Formula; Case; Theory; Remark; Result
model SiOCH: methylated a-SiO2, 2.8 Si-CH3 nm⁻², 1.4 OH nm⁻²; "bis(ethylcyclopentadienyl)ruthenium adsorbed on a full inhibitor layer of butanoic acid (bound by nPrCOOH + OH* → C4H7O2* + H2O; 0.7 per nm²), 1.45 nm² cell"; transition-state theory on rev-vdW-DF2//r2SCAN+rVV10; "not checked against measurements; one patch of a glass that a learned potential made; the slab may have a lower form; with estimated vibrations"; log10(k_des/s⁻¹) for molecular desorption at 150 °C 12.2
amorphous HfO2 with 6.7 OH per nm²; "H2 adsorbed on a full inhibitor layer of bis(dimethylamino)dimethylsilane (bound by SiMe2(NMe2)2 + H* → SiC4H12N* + C2H7N; 1.7 per nm²), 1.19 nm² cell"; transition-state theory on HSE06-D3(BJ)//r2SCAN+rVV10; "r2SCAN+rVV10 missed its lab check on layers' densities and losses; one patch of a glass that a learned potential made"; "log10(k_des/s⁻¹) for molecular desorption at 150 °C 12.0; log10(k_des/s⁻¹) for molecular desorption at 250 °C 12.0; log10(k_des/s⁻¹) for molecular desorption at 350 °C 12.0; log10(k_des/s⁻¹) for molecular desorption at 450 °C 12.0"
a-Si3N4 with 4.3 NH2/nm² and 4.3 NH/nm²; "RuO4 adsorbed on a full inhibitor layer of hexafluoroacetylacetone (enol) (bound by Hhfac + NH2* → C5HO2F6* + NH3; 1.7 per nm²), 1.16 nm² cell"; transition-state theory on rev-vdW-DF2//r2SCAN+rVV10; "not checked against measurements; one patch of a glass that a learned potential made; the slab has a lower form; with estimated vibrations"; log10(k_des/s⁻¹) for molecular desorption at 150 °C 12.5
amorphous Al2O3 with 7.2 OH per 100 Å² of surface; "H2O adsorbed on a full inhibitor layer of butylphosphonic acid (bound by BuPO3H2 + OH* → PC4H10O3* + H2O; 5.4 per nm²), 1.11 nm² cell"; transition-state theory on rev-vdW-DF2//r2SCAN+rVV10; "r2SCAN+rVV10 missed its lab check on layers' densities and losses; one patch of a glass that a learned potential made; the reference surface relaxed to a lower form; the slab has a lower form"; log10(k_des/s⁻¹) for molecular desorption at 150 °C 12.7
bare Cu(111); "HfCl4 adsorbed on a full inhibitor layer of (dimethylamino)dimethyl(octyl)silane (bound by SiMe2(nOct)(NMe2) → SiC12H28N* + ½ H2; 1.3 per nm²), 1.48 nm² cell"; transition-state theory on r2SCAN+rVV10; "not checked against measurements; with estimated vibrations"; log10(k_des/s⁻¹) for molecular desorption at 150 °C 12.6
clean W(110); "Mo(CO)6 adsorbed on a full inhibitor layer of acetic acid (bound by AcOH → C2H3O2* + ½ H2; 7.4 per nm²), less one molecule per cell,, 1.48 nm² cell"; transition-state theory on optB88-vdW//r2SCAN+rVV10; "not checked against measurements; with estimated vibrations"; log10(k_des/s⁻¹) for molecular desorption at 150 °C 12.2
TiN(100) (clean surface); "(2,4-dimethylpentadienyl)(ethylcyclopentadienyl)ruthenium adsorbed on a full inhibitor layer of butylphosphonic acid (bound by BuPO3H2 → PC4H10O3* + ½ H2; 5.6 per nm²), less one molecule per cell,, 1.78 nm² cell"; transition-state theory on r2SCAN+rVV10; "not checked against measurements; with estimated vibrations"; log10(k_des/s⁻¹) for molecular desorption at 150 °C 12.6
H-capped silicon (100)-(2×1) surface, one H on each atom of the dimers; tricarbonyl(cycloheptatriene)molybdenum adsorbed, 1.18 nm² cell; transition-state theory on ωB97M-V//r2SCAN+rVV10; not checked against measurements; "log10(k_des/s⁻¹) for molecular desorption at 150 °C 11.1; log10(k_des/s⁻¹) for molecular desorption at 250 °C 12.4"
clean Mo(110); "bis(tert-butylimido)bis(dimethylamido)molybdenum adsorbed on a full inhibitor layer of bis(dimethylamino)dimethylsilane (bound by SiMe2(NMe2)2 → SiC6H17N2* + ½ H2; 2.0 per nm²), 1.54 nm² cell"; transition-state theory on optB88-vdW//r2SCAN+rVV10; "not checked against measurements; with estimated vibrations"; "log10(k_des/s⁻¹) for molecular desorption at 150 °C 8.9; log10(k_des/s⁻¹) for molecular desorption at 250 °C 11.0; log10(k_des/s⁻¹) for molecular desorption at 350 °C 12.4"
bare Ru(0001); "tetrakis(dimethylamido)titanium adsorbed on a full inhibitor layer of butanethiol (bound by BuSH → C4H9S* + ½ H2; 5.7 per nm²), 1.57 nm² cell"; transition-state theory on optB88-vdW//r2SCAN+rVV10; "not checked against measurements; with estimated vibrations"; "log10(k_des/s⁻¹) for molecular desorption at 150 °C 10.5; log10(k_des/s⁻¹) for molecular desorption at 250 °C 12.2"
clean Co(0001); "bis(ethylcyclopentadienyl)ruthenium adsorbed on a full inhibitor layer of acetic acid (bound by AcOH → C2H3O2* + ½ H2; 6.8 per nm²), 1.47 nm² cell"; transition-state theory on optB88-vdW//r2SCAN+rVV10; "not checked against measurements; with estimated vibrations"; "log10(k_des/s⁻¹) for molecular desorption at 150 °C 10.1; log10(k_des/s⁻¹) for molecular desorption at 250 °C 11.7; log10(k_des/s⁻¹) for molecular desorption at 350 °C 12.7"
bare Pt(111); "tetrakis(dimethylamido)hafnium adsorbed on a full inhibitor layer of butanethiol (bound by BuSH → C4H9S* + ½ H2; 5.4 per nm²), 1.67 nm² cell"; transition-state theory on optB88-vdW//r2SCAN+rVV10; "not checked against measurements; with estimated vibrations"; "log10(k_des/s⁻¹) for molecular desorption at 150 °C 10.7; log10(k_des/s⁻¹) for molecular desorption at 250 °C 12.3"
NH2/NH3-terminated AlN(0001), with NH2 on 3/4 and NH3 on 1/4 of the topmost Al atoms; tetrakis(dimethylamido)hafnium adsorbed, 1.00 nm² cell; transition-state theory on optB88-vdW//r2SCAN+rVV10; "not checked against measurements; the polar slab has an unscreened field"; "log10(k_des/s⁻¹) for molecular desorption at 150 °C 9.5; log10(k_des/s⁻¹) for molecular desorption at 250 °C 11.5; log10(k_des/s⁻¹) for molecular desorption at 350 °C 12.8"
bare C54-TiSi2(001); "tetrakis(dimethylamido)hafnium adsorbed on a full inhibitor layer of 3-hexyne (bound by hexyne → C6H9* + H*; 2.6 per nm²), 1.57 nm² cell"; transition-state theory on optB88-vdW//r2SCAN+rVV10; "not checked against measurements; the slab has a lower form; with estimated vibrations"; "log10(k_des/s⁻¹) for molecular desorption at 150 °C 10.5; log10(k_des/s⁻¹) for molecular desorption at 250 °C 12.2"
NiAl(110) (clean surface); "HfCl4 adsorbed on a full inhibitor layer of aniline (bound by aniline → C6H6N* + ½ H2; 4.3 per nm²), 0.92 nm² cell"; transition-state theory on optB88-vdW//r2SCAN+rVV10; "not checked against measurements; with estimated vibrations"; "log10(k_des/s⁻¹) for molecular desorption at 150 °C 11.8; log10(k_des/s⁻¹) for molecular desorption at 250 °C 12.7"